pyrite-type MgF₂
functional: DFT (r2SCAN)
bulk modulus B: 116 GPa
experimental value: bulk modulus = 123 GPa (PdF2 type)

tetragonal FeTiSbO₆ (space group P4₂nm)
functional: G₀W₀@r2SCAN
spin-conserving E_g^dir (G0W0/r²SCAN): 3.28 eV
CBM exchange splitting ΔE_ex (G₀W₀/r²SCAN): 0.00 eV
G₀W₀(r²SCAN) bandgap: 3.26 eV
energy separation between the spin-up and spin-down valence band maxima in single-shot GW starting from r2SCAN: 0.00 eV